{"formula": "BaSr4O5", "sg": "I4/m", "xc": "DD-r2SCANH with spin-orbit coupling", "energy by which the lowest direct gap exceeds the band gap with the DD-r2SCANH functional [eV]": 0.00}